Calculations on an aluminum substitutional on zirconium in monoclinic zirconium(IV) oxide (space group P21/c, No. 14) with DFT (r2SCAN) yield a d_min(Al–O), q = +1 of 1.83 Å and an Al displacement from the ideal lattice site, charge state +1 of 0.45 Å.

With DFT (r2SCAN), we obtain for an aluminum substitutional on gallium in beta-gallium sesquioxide (space group C2/m, No. 12) (Wyckoff letter i, multiplicity 4, bonded to 4 O, mean bond length 1.85 Å) a d_min(Al–O), q = 0 of 1.77 Å and an Al displacement from the ideal lattice site, charge state 0 of 0.01 Å.